C8H8N2O4S2 (P21/c) / r²SCAN+rVV10 / electron density of states mass 2.9 m_e / effective density of conduction states at 300 K 1.2e+20 per cm³ / distance to the next conduction band 0.00 eV / hole mass 12 m_e / hole density of states mass 15 m_e / effective density of valence states at 300 K 1.4e+21 per cm³
NbNiB2 (Pnma) / DFT (r2SCAN) / mean interband ε2 from 800 to 2500 nm 30
AgCu2MnSe4 (I-42m) / DFT (r2SCAN) / computed band gap 0.00 eV
Cs2La2CeS6 (C2/m) / r²SCAN+rVV10 shifted to the HSE06 gap / refractive index at long wavelengths 2.12 / electronic permittivity 4.51 / refractive index at 589 nm 2.27 / birefringence at long wavelengths 0.166 / birefringence at 589 nm 0.243 / onset of direct absorption at 1 per μm 2.69 eV
C7H10F6O4 (C2/c) / r²SCAN+rVV10 / nearest neighbours (H–O) 0.98 Å / nearest neighbours (C–H) 1.09 Å / nearest neighbours (C–F) 1.34 Å / nearest neighbours (C–O) 1.39 Å
Ti3Mo2Ga (Cmmm) / DFT (r2SCAN) / plasma frequency 3.11 eV / rms Fermi velocity 2.54 ×10⁵ m/s / resistivity times mean free path 14.1 ×10⁻¹⁶ Ω m² / lowest plasma frequency 2.91 eV / highest plasma frequency 3.38 eV / resistivity times mean free path along best axis 12.7 ×10⁻¹⁶ Ω m²
Sr2PtIrN2 (Pmmm) / DFT (r2SCAN) / width of hyperbolic range 1.60 eV / mean interband ε2 from 800 to 2500 nm 9.8
WFeRu2 (P4/mmm) / DFT (r2SCAN) / mean Bader basin volume (W) 13.8 Å³ / mean Bader basin volume (Fe) 10.5 Å³ / mean Bader basin volume (Ru) 15.2 Å³